First-principles data

[r2SCAN] KSb4F13 (I-4): mean K Bader volume = 20.6 Å^3, mean Sb Bader volume = 17.8 Å^3, mean F Bader volume = 15.1 Å^3
[r2SCAN+rVV10] C₈H₅BrO₄ (P1̄): mean C Bader volume = 8.8 Å^3, mean H Bader volume = 4.0 Å^3, mean O Bader volume = 15.7 Å^3, mean Br Bader volume = 34.0 Å^3
[r2SCAN] TiRhSn (P6₃/mmc): mean Ti Bader volume = 11.3 Å^3, mean Rh Bader volume = 20.2 Å^3, mean Sn Bader volume = 18.9 Å^3
[r2SCAN+rVV10] C₂₀H₁₁Br₂NO₂ (P1̄): mean C Bader volume = 10.0 Å^3, mean H Bader volume = 6.6 Å^3, mean O Bader volume = 15.0 Å^3, mean N Bader volume = 17.0 Å^3, mean Br Bader volume = 35.8 Å^3
[r2SCAN] Rb4Be3O5 (C2/c): mean Rb Bader volume = 24.6 Å^3, mean Be Bader volume = 1.6 Å^3, mean O Bader volume = 18.6 Å^3
[r2SCAN] A15 Nb₃Pb: mean Nb Bader volume = 17.7 Å^3, mean Pb Bader volume = 23.4 Å^3
[r2SCAN] ScZrNi₂Sn₂ (R3m): mean Sc Bader volume = 11.6 Å^3, mean Zr Bader volume = 15.1 Å^3, mean Ni Bader volume = 18.0 Å^3, mean Sn Bader volume = 26.2 Å^3
[r2SCAN] Ac₂Pa₂O₇ (Fd3̄m): mean Ac Bader volume = 21.0 Å^3, mean Pa Bader volume = 19.0 Å^3, mean O Bader volume = 14.5 Å^3
[r2SCAN] Ag₄Au (C2/m): mean Ag Bader volume = 16.8 Å^3, mean Au Bader volume = 19.5 Å^3
[r2SCAN] K₃Sc₂NpS₆ (C2/m): mean K Bader volume = 20.8 Å^3, mean Sc Bader volume = 10.5 Å^3, mean Np Bader volume = 20.7 Å^3, mean S Bader volume = 31.7 Å^3
[r2SCAN] Mg6Ni5Cu (Cmmm): mean Mg Bader volume = 5.4 Å^3, mean Ni Bader volume = 22.6 Å^3, mean Cu Bader volume = 22.0 Å^3
[r2SCAN+rVV10] ordered CdSnAs₀.₅P₁.₅ (C2): mean Cd Bader volume = 22.1 Å^3, mean Sn Bader volume = 22.9 Å^3, mean As Bader volume = 30.9 Å^3, mean P Bader volume = 28.6 Å^3